Relaxed structures from a DFT study of a Si vacancy near the interface of SiO2 on Si(111)

They can include metastable forms and reference structures, such as a clean host or a free molecule. Learned potentials proposed many of the starting structures, and made any amorphous part.

A periodic cell (H6O85Si181), relaxed in r2SCAN:
272
Lattice="11.5491 0 0 0 13.3358 0 -0.2515 0.7446 30.4363" pbc="T T T"
Si 9.907 10.72 0.537
Si 9.54 3.614 0.564
Si 11.24 13.163 0.553
Si 1.837 3.336 0.726
Si 3.745 6.857 0.725
Si 0.027 6.954 0.703
Si 1.98 10.233 0.69
Si 5.693 10.349 0.653
Si 7.572 0.262 0.846
Si 3.739 0.403 0.787
Si 5.668 3.625 0.825
Si 7.699 6.996 0.838
Si 7.799 9.415 1.293
Si 11.32 2.237 1.375
Si 0.008 9.222 1.443
Si 1.832 12.455 1.429
Si 7.65 2.524 1.48
Si 1.842 5.672 1.476
Si 9.635 5.825 1.47
Si 3.857 9.1 1.482
Si 5.725 5.875 1.565
Si 5.631 12.508 1.555
Si 3.788 2.528 1.738
Si 9.362 12.575 3.562
Si 7.631 9.237 3.703
Si 7.612 2.521 3.847
Si 11.399 2.453 3.764
Si 1.826 5.788 3.832
Si 9.57 5.833 3.824
Si 3.773 9.162 3.83
Si 11.462 9.207 3.791
Si 1.777 12.491 3.793
Si 5.665 5.859 3.895
Si 5.628 12.508 3.898
Si 3.744 2.51 4.028
Si 11.316 11.461 4.485
Si 9.496 1.343 4.608
Si 1.774 1.368 4.623
Si 11.452 4.674 4.604
Si 7.616 4.75 4.608
Si 1.825 8.048 4.571
Si 5.724 8.102 4.592
Si 9.528 8.085 4.552
Si 3.692 11.386 4.627
Si 7.599 11.42 4.6
Si 5.694 1.393 4.675
Si 3.748 4.749 4.701
Si 1.834 8.049 6.93
Si 9.532 8.068 6.933
Si 11.406 11.409 6.881
Si 1.798 1.369 6.987
Si 5.693 1.382 7.017
Si 9.518 1.38 6.967
Si 3.757 4.736 7.03
Si 7.62 4.737 6.963
Si 11.46 4.702 6.961
Si 5.707 8.079 6.957
Si 3.729 11.383 6.984
Si 7.597 11.387 6.959
Si 9.528 3.605 7.743
Si 11.458 6.941 7.72
Si 3.768 6.969 7.747
Si 1.775 10.275 7.705
Si 9.524 10.283 7.747
Si 3.742 0.275 7.771
Si 7.61 0.259 7.774
Si 11.422 0.256 7.769
Si 1.825 3.599 7.766
Si 5.701 3.619 7.757
Si 7.615 6.958 7.758
Si 5.672 10.289 7.762
Si 3.756 0.272 10.14
Si 7.612 0.254 10.123
Si 11.434 0.251 10.13
Si 1.836 3.601 10.116
Si 5.716 3.61 10.102
Si 9.537 3.611 10.093
Si -0.075 6.941 10.09
Si 3.771 6.947 10.099
Si 7.615 6.95 10.126
Si 1.798 10.255 10.073
Si 5.684 10.278 10.12
Si 9.539 10.276 10.119
Si 3.784 2.522 10.88
Si 7.632 2.477 10.886
Si 11.445 2.488 10.876
Si 1.851 5.826 10.893
Si 5.681 5.822 10.902
Si 9.551 5.838 10.875
Si 11.442 9.145 10.934
Si 3.74 9.169 10.863
Si 7.616 9.176 10.914
Si 1.817 12.464 10.875
Si 5.686 12.492 10.929
Si 9.51 12.484 10.957
Si -0.089 2.486 13.22
Si 3.81 2.543 13.228
Si 7.657 2.467 13.236
Si 9.575 5.837 13.226
Si 3.75 9.156 13.209
Si 1.822 12.442 13.223
Si 1.872 5.819 13.26
Si 5.684 5.801 13.266
Si -0.109 9.131 13.319
Si 7.63 9.17 13.279
Si 5.696 12.487 13.296
Si 9.496 12.486 13.334
Si 1.879 1.37 13.835
Si 7.659 4.701 13.941
Si 5.71 1.404 14.018
Si -0.061 4.705 14.012
Si 5.685 8.047 13.953
Si 3.758 11.357 14.025
Si 9.567 1.387 14.117
Si 1.859 8.034 14.052
Si 9.5 8.014 14.138
Si 11.423 11.37 14.069
Si 3.764 4.73 14.176
Si 7.58 11.356 14.19
Si 1.93 1.343 16.118
Si 7.697 4.654 16.26
Si 5.691 8.033 16.276
Si 5.716 1.405 16.361
Si -0.021 4.711 16.36
Si 1.883 8.029 16.411
Si 3.74 11.335 16.374
Si 11.378 11.357 16.43
Si 9.609 1.399 16.513
Si 9.467 7.941 16.541
Si 3.776 4.729 16.627
Si 7.545 11.326 16.616
Si 3.798 13.577 17.026
Si 1.814 3.453 17.14
Si 1.769 10.266 17.102
Si 0.077 13.616 17.07
Si 5.802 3.63 17.16
Si 9.625 3.669 17.243
Si 7.439 6.776 17.188
Si -0.043 6.923 17.169
Si 7.609 13.637 17.175
Si 3.853 7.04 17.322
Si 5.556 10.145 17.289
Si 9.492 10.163 17.315
H 3.75 13.612 18.505
O 0.573 13.786 18.647
O 1.516 3.009 18.72
O 6.901 6.441 18.743
O 1.67 10.298 18.737
O 7.425 0.519 18.803
O 6.144 3.846 18.772
O 9.761 3.891 18.885
O 4.148 7.417 18.931
O 5.25 9.832 18.905
O 9.564 9.967 18.967
Si 1.215 1.643 19.54
Si 0.167 6.815 19.497
Si 6.569 5.13 19.675
H 1.205 5.829 19.879
Si 4.551 8.704 19.874
O 10.251 6.273 20.04
O 0.604 8.277 20.112
O 7.963 11.666 20.119
O 2.576 1.134 20.248
Si 9.545 4.808 20.217
Si 1.627 9.545 20.158
Si 8.048 13.276 20.16
O 9.577 13.756 20.313
Si 8.909 10.381 20.385
O 7.95 4.864 20.473
O 3.151 9.168 20.541
O 0.146 1.908 20.715
O 5.332 5.288 20.725
O 8.013 9.214 21.049
O 5.551 8.472 21.154
O 1.126 10.63 21.235
Si 10.658 0.884 21.416
O 10.055 10.734 21.448
O 7.259 13.845 21.417
O 4.823 1.462 21.511
O 10.188 4.17 21.539
Si 3.222 1.513 21.669
O -0.116 12.904 21.934
Si -0.104 11.292 22.023
O 2.757 3.006 22.113
Si 6.747 9.128 22.058
Si 5.221 5.443 22.335
Si 6.053 0.889 22.378
O 10.003 1.766 22.616
O 1.45 6.88 22.568
O 6.386 10.6 22.629
O 6.682 6.016 22.706
O 3.986 6.409 22.783
O 2.726 13.807 22.816
Si 10.46 3.315 22.869
H 0.671 7.31 22.927
O 5.122 4.069 23.196
O 5.547 12.948 23.198
O 0.453 3.326 23.259
O 6.607 1.959 23.441
O 7.139 8.35 23.446
Si 2.022 3.388 23.514
Si 2.581 6.357 23.607
O 0.022 10.85 23.56
Si 6.06 11.585 23.861
Si 7.068 6.842 24.024
O 9.739 3.987 24.135
O 2.403 4.829 24.068
Si 6.03 3.224 24.235
Si 2.347 0.718 24.38
O 2.451 2.308 24.642
O 0.821 13.615 24.618
O 8.469 6.295 24.659
O 7.276 4.02 24.848
O 4.851 11.039 24.776
H 9.919 13.07 24.763
O 2.331 10.877 24.94
O 7.321 11.885 24.853
O 2.418 7.171 25.008
Si 0.747 10.596 24.967
Si 8.696 4.728 25.088
O 5.845 6.568 25.076
O 0.605 9.035 25.303
O 3.363 13.241 25.338
O 5.142 2.775 25.508
Si 11.151 13.09 25.546
Si 3.585 11.653 25.57
O 0.056 11.596 26.039
Si 1.503 7.946 26.088
Si 7.536 11.965 26.46
O 9.153 4.611 26.637
Si 5.781 6.273 26.672
O 10.941 0.726 26.808
O 8.966 11.29 26.816
O 0.378 7.121 26.941
O 7.465 13.476 27.036
Si 5.178 3.244 27.056
O 5.872 4.717 27.113
O 7.053 7.113 27.175
O 2.497 8.598 27.192
O 6.392 11.115 27.191
O 3.804 11.427 27.162
O 4.394 6.805 27.271
O 3.688 3.317 27.653
O 10.696 9.387 27.737
O 8.544 2.357 27.829
O 1.588 1.75 27.86
O 5.983 2.153 27.946
O 10.963 3.134 27.934
Si 9.443 3.685 27.933
Si -0.012 1.618 28
Si 10.94 7.797 28.043
Si 3.762 8.06 28.047
Si 9.406 10.326 28.039
Si 5.05 10.815 28.003
Si 7.36 1.328 28.122
O 9.492 7.078 28.06
O 4.874 9.22 28.155
Si 8.014 7.694 28.302
O 8.169 9.305 28.314
Si 2.686 2.602 28.685
O 9.165 4.441 29.342
O 9.659 11.253 29.334
O 11.14 0.868 29.378
O 0.031 7.634 29.51
O 3.336 7.592 29.522
O 5.168 11.433 29.486
O 3.488 1.533 29.615
O 1.942 3.755 29.57
H 1.711 10.965 29.631
O 7.496 0.762 29.654
O 7.317 7.3 29.688
H 5.3 4.369 29.777

A periodic cell (H6O85Si181, charge -1, net moment 1 μB), relaxed in r2SCAN:
272
Lattice="11.5491 0 0 0 13.3358 0 -0.2515 0.7446 30.4363" pbc="T T T"
Si 9.495 10.282 0.251
Si 9.701 3.587 0.592
Si 2.026 3.465 0.715
Si 0.082 7.055 0.659
Si 5.651 10.448 0.705
Si 1.868 10.555 0.722
Si 7.724 7.017 0.764
Si 3.81 7.055 0.77
Si 3.931 0.438 0.92
Si 5.845 3.611 0.858
Si 11.467 9.359 1.322
Si 0.067 2.339 1.388
Si 1.934 5.8 1.421
Si 9.687 5.868 1.387
Si 7.626 9.318 1.387
Si 5.78 5.906 1.497
Si 3.747 9.325 1.511
Si 1.849 12.808 1.48
Si 8.183 0.167 1.591
Si 7.831 2.532 1.606
Si 5.912 12.617 1.591
Si 3.933 2.609 1.758
Si 11.421 9.338 3.702
Si 9.318 12.763 3.684
Si 11.489 2.599 3.752
Si 1.86 5.906 3.791
Si 9.599 5.938 3.768
Si 7.612 9.322 3.773
Si 1.81 12.648 3.804
Si 7.661 2.681 3.938
Si 5.705 5.973 3.851
Si 3.75 9.307 3.852
Si 5.631 12.598 3.92
Si 3.802 2.625 4.044
Si 11.337 11.593 4.436
Si 1.796 8.172 4.526
Si 9.54 8.179 4.539
Si 11.487 4.804 4.594
Si 7.647 4.905 4.633
Si 5.692 8.203 4.598
Si 1.824 1.5 4.665
Si 5.742 1.495 4.701
Si 9.566 1.545 4.668
Si 3.785 4.873 4.681
Si 3.684 11.514 4.665
Si 7.574 11.514 4.66
Si 1.822 8.152 6.9
Si 9.546 8.156 6.927
Si 11.405 11.513 6.851
Si 1.833 1.477 7.015
Si 5.718 1.474 7.037
Si 9.562 1.49 7.011
Si 3.779 4.84 7.016
Si 11.482 4.815 6.955
Si 7.642 4.851 6.981
Si 5.7 8.167 6.964
Si 3.742 11.483 7.012
Si 7.612 11.474 7.003
Si 11.468 7.04 7.732
Si 3.756 7.068 7.742
Si 1.775 10.373 7.694
Si 11.458 0.347 7.782
Si 3.767 0.37 7.8
Si 7.639 0.356 7.791
Si 1.847 3.707 7.768
Si 5.72 3.717 7.756
Si 9.554 3.719 7.757
Si 7.622 7.063 7.771
Si 5.677 10.375 7.781
Si 9.546 10.369 7.752
Si 7.631 0.328 10.138
Si 11.455 0.318 10.141
Si 1.852 3.683 10.118
Si 5.728 3.687 10.101
Si 9.555 3.692 10.104
Si -0.065 7.019 10.101
Si 3.769 7.024 10.097
Si 7.624 7.029 10.137
Si 1.8 10.329 10.068
Si 5.694 10.347 10.136
Si 9.554 10.346 10.124
Si 3.772 0.345 10.162
Si -0.086 2.56 10.876
Si 3.797 2.596 10.886
Si 7.645 2.553 10.889
Si 1.858 5.899 10.905
Si 5.684 5.897 10.9
Si 9.562 5.914 10.889
Si 3.742 9.241 10.867
Si 7.628 9.247 10.925
Si 11.451 9.216 10.946
Si 1.833 12.529 10.893
Si 5.702 12.56 10.941
Si 9.528 12.551 10.966
Si -0.077 2.535 13.222
Si 7.666 2.52 13.239
Si 3.818 2.592 13.233
Si 9.584 5.886 13.238
Si 3.753 9.207 13.215
Si 1.83 12.487 13.241
Si 1.878 5.868 13.269
Si 5.684 5.852 13.265
Si -0.104 9.181 13.328
Si 7.639 9.216 13.286
Si 5.706 12.535 13.307
Si 9.506 12.531 13.342
Si 1.888 1.417 13.844
Si 7.66 4.752 13.943
Si 5.72 1.452 14.022
Si -0.051 4.747 14.025
Si 5.69 8.094 13.955
Si 3.769 11.402 14.041
Si 9.577 1.433 14.115
Si 1.861 8.081 14.056
Si 11.428 11.412 14.089
Si 3.767 4.772 14.183
Si 9.507 8.057 14.15
Si 7.589 11.395 14.196
Si 1.932 1.36 16.128
Si 7.692 4.68 16.26
Si 5.686 8.047 16.278
Si 5.726 1.426 16.365
Si -0.013 4.725 16.375
Si 1.878 8.051 16.41
Si 3.744 11.357 16.392
Si 9.615 1.418 16.509
Si 11.371 11.367 16.453
Si 3.772 4.734 16.633
Si 9.466 7.954 16.552
Si 7.544 11.33 16.617
Si 3.806 13.603 17.035
Si 1.773 10.284 17.113
Si 0.079 13.625 17.073
Si 1.811 3.455 17.173
Si 5.807 3.647 17.169
Si 9.619 3.687 17.231
Si 7.432 6.793 17.203
Si -0.041 6.938 17.181
Si 7.619 13.638 17.159
Si 3.841 7.042 17.305
Si 5.551 10.149 17.303
Si 9.481 10.164 17.341
H 3.762 13.657 18.514
O 1.688 10.304 18.749
O 0.579 13.777 18.65
O 7.442 0.483 18.789
O 1.526 2.992 18.755
O 6.154 3.861 18.782
O 6.888 6.456 18.758
O 9.742 3.908 18.873
O 4.116 7.399 18.92
O 5.25 9.809 18.918
O 9.517 9.93 18.991
Si 0.175 6.825 19.509
Si 1.219 1.617 19.565
Si 6.574 5.142 19.694
H 1.215 5.842 19.897
Si 4.542 8.67 19.868
O 10.261 6.276 20.049
O 0.609 8.286 20.123
Si 9.548 4.815 20.213
Si 1.637 9.55 20.168
O 7.932 11.625 20.155
Si 8.038 13.234 20.153
O 2.569 1.088 20.284
O 9.575 13.686 20.315
Si 8.879 10.34 20.421
O 7.958 4.893 20.49
O 3.159 9.16 20.553
O 0.137 1.857 20.737
O 5.355 5.269 20.765
O 5.548 8.359 21.122
O 7.994 9.18 21.116
O 1.129 10.64 21.235
Si 10.637 0.837 21.428
O 7.218 13.836 21.369
O 10.201 4.133 21.503
O 10.051 10.694 21.456
O 4.78 1.44 21.608
Si 3.175 1.466 21.726
Si -0.114 11.253 22.044
O -0.15 12.868 21.992
O 2.658 2.951 22.139
Si 6.684 9.056 22.068
Si 6.074 0.889 22.396
Si 5.219 5.394 22.376
O 6.198 10.526 22.541
O 9.945 1.731 22.593
O 1.46 6.966 22.664
O 6.656 5.962 22.822
O 3.984 6.362 22.799
Si 10.37 3.286 22.855
O 2.656 13.762 22.865
H 0.765 7.485 23.076
O 5.092 4.02 23.23
O 0.341 3.317 23.329
O 5.626 12.95 23.253
O 6.707 2.002 23.371
Si 1.919 3.354 23.533
O 7.029 8.317 23.494
Si 2.591 6.331 23.638
O 0.028 10.758 23.561
Si 6.023 11.502 23.81
O 9.529 3.953 24.039
O 2.334 4.8 24.034
Si 6.996 6.823 24.136
Si 6.012 3.154 24.25
Si 2.282 0.687 24.432
O 2.337 2.282 24.668
O 7.367 11.579 24.713
O 0.779 13.549 24.731
O 8.403 6.27 24.751
O 4.833 11.048 24.788
O 2.335 10.875 24.941
H 9.913 12.997 24.869
O 7.162 3.988 25.022
Si 0.775 10.497 24.961
Si 8.623 4.686 25.133
O 2.547 7.073 25.078
O 5.82 6.559 25.243
O 0.722 8.916 25.235
O 5.051 2.492 25.365
O 3.34 13.246 25.37
Si 3.575 11.659 25.594
Si 11.139 12.957 25.663
Si 1.598 7.872 26.111
O 0.049 11.439 26.052
Si 7.568 11.948 26.279
O 7.558 13.562 26.438
O 9.273 4.547 26.605
Si 5.665 5.979 26.772
O 8.951 11.251 26.767
Si 4.897 2.859 26.94
O 5.337 4.421 27.021
O 0.483 7.026 26.951
O 10.946 13.805 27.007
O 2.581 8.593 27.172
O 6.415 11.345 27.217
O 3.807 11.451 27.181
O 8.036 8.812 27.29
O 7.103 6.267 27.441
O 10.61 9.194 27.446
O 3.381 2.711 27.473
O 4.46 6.77 27.466
Si 7.343 1.18 27.744
O 8.323 2.44 27.688
Si 9.177 9.924 27.663
O 5.851 1.82 27.764
Si 9.391 3.616 27.933
O 10.848 2.916 27.989
Si 10.967 7.697 27.991
O 5.005 9.268 27.986
Si 5.094 10.88 27.997
O 9.566 6.888 28.123
Si 8.021 7.398 28.107
Si 3.861 8.134 28.059
Si 11.249 1.377 28.301
O 1.287 1.413 28.576
Si 2.577 2.372 28.844
O 7.741 13.584 29.015
O 9.081 10.267 29.226
O 9.16 4.333 29.369
O 10.333 0.745 29.497
O 0.069 7.76 29.455
O 5.163 11.408 29.509
O 2.1 3.763 29.561
O 7.409 7.675 29.559
O 3.409 7.877 29.567
O 3.617 1.502 29.729
H 1.691 11.273 29.664
H 5.49 4.287 29.806
Si 8.969 13.388 30.122

A periodic cell (H6O85Si181, charge -1, net moment 1 μB), relaxed in r2SCAN:
272
Lattice="11.5491 0 0 0 13.3358 0 -0.2515 0.7446 30.4363" pbc="T T T"
Si 9.833 10.684 0.541
Si 7.548 0.198 0.638
Si 9.496 3.604 0.578
Si 1.801 3.323 0.744
Si 3.733 6.892 0.748
Si 0.012 6.954 0.724
Si 1.943 10.247 0.73
Si 5.66 10.353 0.7
Si 3.67 0.381 0.812
Si 5.646 3.629 0.815
Si 10.991 13.077 0.777
Si 7.69 7.011 0.855
Si 7.773 9.413 1.329
Si 11.281 2.23 1.407
Si 7.602 2.458 1.4
Si 1.836 5.668 1.466
Si 9.618 5.819 1.476
Si 3.824 9.12 1.525
Si 11.52 9.221 1.459
Si 1.72 12.466 1.456
Si 5.609 12.538 1.524
Si 5.712 5.881 1.554
Si 3.766 2.523 1.735
Si 9.667 12.55 3.544
Si 7.674 9.245 3.727
Si 7.666 2.468 3.79
Si 11.443 2.474 3.783
Si 1.871 5.788 3.829
Si 9.603 5.83 3.829
Si 11.51 9.202 3.816
Si 1.864 12.48 3.821
Si 5.711 5.851 3.889
Si 3.812 9.164 3.866
Si 5.739 12.508 3.866
Si 3.787 2.503 4.026
Si 7.761 11.464 4.522
Si 9.564 1.318 4.6
Si 1.819 1.366 4.631
Si 7.66 4.707 4.578
Si 11.496 4.687 4.612
Si 1.866 8.039 4.584
Si 5.771 8.096 4.602
Si 9.57 8.081 4.563
Si 3.8 11.398 4.63
Si 11.455 11.428 4.605
Si 5.745 1.385 4.659
Si 3.793 4.744 4.697
Si 7.663 4.721 6.943
Si 1.88 8.043 6.944
Si 9.574 8.065 6.941
Si 7.679 11.399 6.902
Si 1.846 1.37 6.993
Si 5.744 1.377 7.004
Si 9.568 1.38 6.956
Si -0.047 4.707 6.968
Si 3.802 4.734 7.028
Si 5.752 8.077 6.963
Si -0.048 11.384 6.957
Si 3.8 11.385 6.987
Si 9.572 3.602 7.741
Si -0.049 6.942 7.732
Si 1.863 10.262 7.744
Si 5.753 10.3 7.741
Si 3.794 0.276 7.772
Si 7.663 0.256 7.763
Si 11.471 0.257 7.779
Si 1.869 3.6 7.768
Si 5.744 3.612 7.75
Si 7.658 6.944 7.752
Si 3.813 6.966 7.753
Si 9.577 10.284 7.752
Si -0.075 0.257 10.137
Si 3.798 0.274 10.141
Si 7.653 0.253 10.115
Si 1.874 3.605 10.118
Si 5.754 3.609 10.097
Si 9.575 3.613 10.092
Si -0.037 6.944 10.098
Si 3.811 6.948 10.105
Si 7.653 6.945 10.123
Si 1.861 10.25 10.098
Si 5.74 10.284 10.107
Si 9.579 10.277 10.12
Si -0.066 2.494 10.882
Si 3.821 2.524 10.882
Si 7.669 2.476 10.881
Si 1.889 5.829 10.898
Si 5.719 5.82 10.902
Si 9.589 5.838 10.88
Si -0.063 9.15 10.934
Si 3.8 9.17 10.871
Si 7.659 9.174 10.913
Si 1.859 12.467 10.882
Si 5.729 12.494 10.928
Si 9.549 12.487 10.957
Si -0.06 2.493 13.227
Si 3.837 2.547 13.231
Si 7.684 2.47 13.231
Si 9.606 5.84 13.23
Si 3.789 9.162 13.214
Si 1.852 12.449 13.23
Si 1.901 5.824 13.264
Si 5.712 5.805 13.265
Si -0.077 9.138 13.316
Si 7.662 9.173 13.278
Si 5.726 12.492 13.297
Si 9.525 12.491 13.334
Si 1.906 1.376 13.846
Si 7.686 4.704 13.936
Si 5.737 1.409 14.02
Si -0.031 4.71 14.025
Si 1.89 8.042 14.049
Si 5.718 8.051 13.954
Si 3.788 11.364 14.031
Si 9.593 1.393 14.117
Si 9.533 8.02 14.135
Si -0.1 11.375 14.074
Si 3.79 4.734 14.179
Si 7.608 11.36 14.19
Si 1.944 1.349 16.131
Si 7.711 4.666 16.253
Si 5.708 8.045 16.272
Si 5.733 1.416 16.365
Si -0.001 4.716 16.376
Si 1.9 8.04 16.407
Si 3.756 11.348 16.382
Si 11.388 11.363 16.437
Si 9.622 1.41 16.513
Si 9.492 7.951 16.535
Si 3.788 4.734 16.63
Si 7.56 11.333 16.616
Si 3.815 13.59 17.041
Si 1.782 10.277 17.104
Si 0.084 13.623 17.075
Si 1.829 3.453 17.161
Si 5.818 3.645 17.161
Si 9.631 3.682 17.241
Si 7.462 6.795 17.17
Si -0.022 6.932 17.177
Si 7.624 13.645 17.176
Si 3.866 7.05 17.313
Si 5.569 10.155 17.292
Si 9.498 10.166 17.326
H 3.767 13.634 18.521
O 1.541 2.997 18.743
O 6.921 6.475 18.725
O 1.674 10.307 18.74
O 0.559 13.789 18.66
O 7.434 0.53 18.803
O 6.157 3.876 18.773
O 9.743 3.913 18.883
O 4.143 7.433 18.924
O 5.257 9.841 18.909
O 9.54 9.951 18.978
Si 0.176 6.829 19.508
Si 1.204 1.637 19.562
Si 6.573 5.175 19.661
H 1.213 5.846 19.898
Si 4.549 8.714 19.87
O 10.258 6.287 20.045
O 0.608 8.292 20.126
O 7.957 11.673 20.119
Si 9.534 4.83 20.215
Si 1.629 9.563 20.163
Si 8.024 13.283 20.172
O 2.536 1.098 20.301
Si 8.897 10.387 20.397
O 9.544 13.776 20.363
O 7.941 4.91 20.478
O 3.154 9.183 20.544
O 0.122 1.922 20.723
O 5.324 5.371 20.686
O 5.545 8.463 21.147
O 7.998 9.241 21.094
O 1.128 10.655 21.234
Si 10.646 0.9 21.444
O 10.058 10.749 21.439
O 7.186 13.828 21.405
O 10.159 4.167 21.528
O 4.752 1.442 21.582
Si 3.152 1.482 21.737
Si -0.106 11.304 22.029
O -0.125 12.918 21.951
Si 6.708 9.148 22.073
O 2.677 2.974 22.166
Si 5.198 5.502 22.295
Si 6.023 0.902 22.407
O 1.395 6.837 22.619
O 6.279 10.618 22.6
O 10.015 1.782 22.654
O 6.642 6.082 22.711
O 3.947 6.437 22.762
Si 10.411 3.351 22.884
O 2.631 13.79 22.886
H 0.63 7.272 23.002
O 5.118 4.095 23.088
O 0.391 3.463 23.308
O 5.544 12.986 23.276
O 6.619 2.011 23.405
O 7.08 8.398 23.483
Si 1.96 3.402 23.563
Si 2.568 6.35 23.631
O 0.012 10.845 23.558
Si 6.014 11.576 23.872
O 9.607 4.002 24.104
O 2.45 4.818 24.1
Si 7.003 6.883 24.054
Si 5.973 3.262 24.178
Si 2.243 0.713 24.451
O 2.308 2.305 24.696
O 8.397 6.319 24.682
O 0.727 13.604 24.732
O 4.805 11.064 24.803
O 7.317 11.777 24.82
H 9.853 13.038 24.834
O 7.171 4.057 24.894
O 2.422 7.163 25.03
Si 0.719 10.572 24.973
O 2.295 10.887 24.966
Si 8.613 4.747 25.106
O 5.773 6.606 25.096
O 4.958 2.794 25.34
O 0.596 9.001 25.271
O 3.293 13.259 25.39
Si 3.541 11.671 25.608
Si 11.064 13.029 25.649
Si 1.493 7.942 26.102
O -0.001 11.523 26.06
Si 7.528 11.992 26.417
O 9.14 4.62 26.627
Si 5.677 6.211 26.677
O 8.941 11.311 26.817
O 7.486 13.556 26.815
Si 4.934 3.169 26.918
O 5.61 4.641 27.043
O 0.375 7.116 26.958
O 10.819 13.901 26.972
O 7.025 6.872 27.236
O 2.474 8.633 27.191
O 6.367 11.251 27.231
O 3.77 11.445 27.194
O 4.334 6.816 27.3
O 3.446 3.159 27.527
O 5.765 2.042 27.712
O 10.642 9.358 27.708
O 8.298 2.482 27.802
Si 7.194 1.341 27.948
Si 9.344 3.685 27.943
O 10.81 3.009 27.967
Si 3.75 8.109 28.047
Si 9.327 10.27 27.997
Si 5.037 10.842 28.016
O 1.398 1.589 28.101
O 9.481 7.039 28.063
Si 10.916 7.783 28.053
O 4.902 9.234 28.052
O 8.081 9.226 28.097
Si -0.21 1.489 28.185
Si 7.982 7.619 28.27
Si 2.561 2.525 28.721
O 9.138 4.464 29.349
O 9.525 11.114 29.349
O 7.233 14.046 29.432
O 0.004 7.654 29.522
O 3.342 7.707 29.54
O 5.12 11.377 29.523
O 10.815 0.83 29.562
O 3.469 1.536 29.638
O 1.902 3.747 29.579
O 7.324 7.347 29.698
H 1.705 10.966 29.671
H 5.253 4.38 29.766
